When the (10-10) face of cinnabar (HgS) (8.3 Å film) is calculated with PBEsol, the ionization potential is 5.77 eV. Experimentally, HgS (phase not stated) has an ionisation energy of 5.9 eV (photoelectric threshold). We ran HSE06 on the (100) surface of InGa4As5 (Imm2) (8.3 Å film) and found that its ionization potential is 5.38 eV. We ran PBE on the (11-20) surface of Cd2PI (R3m) (4.3 Å film) and found that its ionization potential is 5.65 eV. When the (110) face of cubic C (Fd-3m, #227) (3.8 Å film, hydrogen-capped) is calculated with HSE06@PBE, the ionization potential is 4.47 eV. When the (001) surface of rock-salt ScN (Fm-3m) (13.6 Å film) is calculated with PBE, the ionization potential is 3.58 eV. When the (11-20) surface of Sn2SeTe (R-3m) (8.6 Å film) is calculated with HSE06, the ionization potential is 4.70 eV. When a (10-10) thin film of AlAs (about 14 Å thick, with N for the outermost As) is calculated with HSE06, the ionization potential is 5.22 eV. When the (100) face of orthorhombic InGa2Sb3 (Imm2, #44) (6.6 Å film) is calculated with PBEsol, the ionization potential is 4.60 eV. When the (11-20) face of rhombohedral InGa4As4Sb (R3m, #160) (4.1 Å film) is calculated with HSEsol, the ionization potential is 5.57 eV. We ran PBE+D3(BJ) on the (11-20) face of 3R-CuInO2 (9.9 Å film) and found that its ionization potential is 4.53 eV. We ran PBE on a sheet of 2H-WSSe (P63mc) (3 layers) (remark: doubtful) and found that its ionization potential is 3.49 eV. We ran r2SCAN on the (10-10) face of wurtzite ZnS (P6_3mc, #186) (13.3 Å film) and found that its ionization potential is 6.29 eV. In experiments on ZnS (phase not stated), the ionisation energy is 7.5 eV (photothreshold).